DFT results

Task: estimate the HSE06 hybrid DFT result for a complex of hydrogen with silicon-site phosphorus close to where HfO₂ meets (001)-oriented Si (d = 0.4 Å into Si, interface 1: upper Si(001)/HfO₂) (remark: one site in one model; includes a wider rearrangement of the stack; the passivant doesn't stay bonded at the defect; not checked against measurements).
Answer: binding energy referenced to interstitial hydrogen 7.9 Å inside the silicon (positive when bound, Fermi level at the silicon valence band edge) 0.58 eV